Simulation summary

At the PET-OMat-S (machine-learned potential) level, a neutral arsenic-site vacancy (site 1 of 4) in BeAs₂ (P2₁/c) (48-atom cell, As-rich) shows a formation energy of 2.7 eV. According to GGA-PBEsol, the (100) surface of Ga4GeSb2Te (I-42m) (15.1 Å film) has an electron affinity of 4.0 eV. According to GGA-PBEsol, In₆Ga₂PtO₈ (Fm3̄m) has a formation energy of -1.5 eV/atom. According to MACE-MPA-0 (machine-learned potential), MnIr₂Co (I4̄m2) (remark: without LO-TO splitting) has a highest zone-center phonon of 205 cm-1. According to SOGGA11, a tin substitutional on silicon (5-fold site) in Sr₂Au₄ZnSi₃ (C222) (1 in 9) (remark: doubtful: it includes the strain energy of another functional's geometry) has a substitution energy of -0.5 eV. At the r²SCAN level, a beryllium substitutional on indium in corundum-type diindium trioxide (R3̄c) (1 in 12) shows a substitution energy of 1.7 eV. According to r²SCAN, LuHOS (P2₁/m) has a volume of 15 Å³/atom. According to HSE06, a neutral sulfur-site vacancy (next to 2 Ba and 4 Sr) in ordered Ba₀.₂₅Sr₀.₇₅S (Cmmm) (48-atom cell) (remark: doubtful) has a computed widest gap near the Fermi level of 3.033 eV and a net spin moment of the cell of 0.001 μB. At the GGA-PBEsol level, a chlorine substitutional on sulfur in Li₂CuAsS₄ (I4̄2m) (1 in 20) shows a net spin moment of the cell of 0.995 μB and a largest spin moment on one atom of 0.105 μB. According to LDA, ordered In₀.₄Ga₀.₆Sb (F222) has a density of states within about 0.4 eV of the Fermi level of 0.419 states/eV per atom. At the r²SCAN level, the Pd₂Ni(010) surface (Immm) (9.2 Å film) shows a mean distance to the nearest neighbour of 2.592 Å, a distance between the film's outermost nuclei of 7.258 Å and a shortest distance between two atoms of 2.561 Å. At the r²SCAN level, a rhodium substitutional on germanium in Hf₃Ge₂ (P4/mbm) (1 in 12) shows a lattice constant a of 7.113 Å, a lattice constant c of 3.715 Å, a mean distance from the doped site to its 9 nearest neighbours of 2.770 Å and a change in volume per atom of 0.257 %. According to r²SCAN+rVV10, the chromous bromide(001) surface (P4₂/mnm) (9.4 Å film) has an ionization potential of 4.9 eV. According to HSE06, the SrRuNiO₆(112̄0) surface (P312) (7.5 Å film) (remark: doubtful) has a magnetic moment of 0.2 μB/atom. According to r²SCAN, Co₁₁Pb₄Si (Pm3̄m) has a magnetic moment of 1.0 μB/atom. According to HSE06+D3, Po₂Bi₂S (R3̄m) has a volume of 32 Å³/atom. At the HSE06 level, an antimony substitutional on tellurium in Li₂MgGeTe₄ (I4̄) (1 in 16) shows a lattice constant a of 6.446 Å, a lattice constant c of 12.09 Å, a mean distance from the doped site to its 4 nearest neighbours of 2.810 Å and a change in volume per atom of 0.239 %. At the HSE06 level, the NiAu₂(110) surface (I4/mmm) (4.0 Å film) shows a computed band gap of 0.0 eV. At the HSE06 level, the Y₂IrNiAl(100) surface (Imm2) (8.3 Å film) (remark: doubtful: it includes the strain energy of another functional's geometry) shows a surface energy of 1.5 J/m2. At the HSE06+D3(BJ) level, Hf₂TaTe₆ (C2/m) shows a formation energy of -0.7 eV/atom. At the r²SCAN level, GdNi₄In (F4̄3m) shows a formation energy of -0.3 eV/atom. According to GGA-PBEsol, Ni substituting for Zn (site 2 of 3) in 6H-ZnS (P63mc) (1 in 18) has a net spin moment of the cell of 2 μB and a largest spin moment on one atom of 1.170 μB. According to GGA-PBEsol, a bismuth substitutional on titanium in NiAs-type titanium(II) selenide (P6₃/mmc) (1 in 18) has a substitution energy of 4.8 eV. According to r²SCAN, Sc2MnRh3 (Cmmm) (remark: doubtful: it includes the strain energy of another functional's geometry) has a formation energy of -0.9 eV/atom.